Computed values

A 2D sheet of ordered ZrNCl0.75I0.125Br0.125 was studied in DFT-PBEsol, where its electron effective mass equals 0.31 mₑ.
Within mBJ, the point defect N(O) (next to 1 Al, 1 Cd and 2 In) in AlCdInO4 in Imma, #74 (1 out of 16) is found to have a total spin moment ms of the cell of 1 Bohr magnetons and a maximum spin magnetic moment on a single atom of 0.550 Bohr magnetons.
Within BLYP, the AsLaO3(001) surface in P2_1/m, #11 (film 6.1 angstroms in thickness) is found to have a VBM depth below vacuum of 4.7 eV.
CGeOSSi in Cc, #9 was studied in DFT-PBE, where its average distance between Ge and its 2 nearest neighbours equals 1.866 Å and its average distance between Si and its 2 nearest neighbours equals 1.711 Å.
Within DFT-PBE, AsS2SeTl3 in Cm, #8 is found to have an average volume per atom of 30 A^3/atom.
the hexagonal-diamond Ge(10-10) surface in P6_3/mmc, #194 (H-passivated thin film, t = 10.4 Å) was studied in DFT-PBEsol, where its electron affinity equals 3.6 eV.
A 2D sheet of FeSe in P4/nmm, #129 (4L) was studied in rev-vdW-DF2 (remark: doubtful), where its cleavage energy Ecl equals 0.4 J m-2.
ordered PbTe0.125S0.125Se0.75 in P2/m, #10 was studied in MACE-MPA-0 (machine-learned potential), where its aggregate shear-wave velocity VS equals 1.661 km s⁻¹ and its ΘD (elastic) equals 176.4 K.